Computed values

* RuAl5 in P4/mmm, #123: MACE-MPA-0 (machine-learned potential) elastic stiffness constant C44 30.08 GPa, VRH Poisson's ratio 0.338, longitudinal wave velocity of the polycrystalline aggregate 5.965 km/s, polycrystalline shear wave velocity 2.950 km/s, Debye temperature derived from elastic moduli 393.8 K
* HgCd4STe4 in R3m: PET-MAD-S 1.6 (machine-learned potential) elastic stiffness constant C44 10.49 GPa, VRH Poisson's ratio 0.360, longitudinal wave velocity of the polycrystalline aggregate 3.105 km/s, polycrystalline shear wave velocity 1.454 km/s, Debye temperature derived from elastic moduli 151.6 K